Calculated properties

formula & system & method & remark & transition level above valence band of amorphous Al2O3 (+2/+1) [eV] & transition level above valence band of amorphous Al2O3 (+1/0) [eV] \\
\hline
missing O atom near the interface of amorphous Al$_2$O$_3$ with amorphous SiO$_2$ & distance from interface 1 into the amorphous SiO$_2$: 1.7 Å & HISS & one site in one model; a metastable level in HSE06; the same calculation in HSE06 missed its lab check & 3.68 & 3.07 \\